DFT results

compound & case & method & remark & quadrupole coupling C_Q of ²H [MHz] & field-gradient asymmetry η \\
\hline
non-crystalline In–Ga–Zn oxide with [In]:[Ga]:[Zn] = 1:3:6 & H atom (neighbours In at 1.90 Å (which has 4 O), In at 2.09 Å (5 O); nearest O at 2.54 and 2.65 Å) at an O vacancy holding two H (charge +2; as one H on metal and a hydroxyl; the missing O was bonded to 3 In and 1 Zn; nearest metals In at 2.2 Å, In at 2.4 Å, Zn at 2.5 Å, In at 3.1 Å and In at 3.2 Å) & LAK on r2SCAN geometries & such values missed their lab check, which had only other elements; a learned potential made the glass & 0.035 & 0.69 \\
non-crystalline In–Ga–Zn oxide with [In]:[Ga]:[Zn] = 1:2:1 & H atom (neighbours Ga at 1.66 Å (which has 4 O), Ga at 1.75 Å (4 O); nearest O at 2.35 and 2.40 Å) at an O vacancy with one H 3.9 Å away (charge -1; as H on metal; the missing O was bonded to 1 In, 2 Ga and 1 Zn; the metals nearest to the vacant site are Ga at 1.8 Å, In at 2.0 Å, In at 2.2 Å, Zn at 2.5 Å and In at 3.2 Å) & r2SCAN meta-GGA & such values missed their lab check, which had only other elements; a learned potential made the glass; the structure isn't a minimum in HSE06; metals trap two of the electrons, and in HSE06 such forms are almost never as stable as charge +1 & 0.089 & 0.12 \\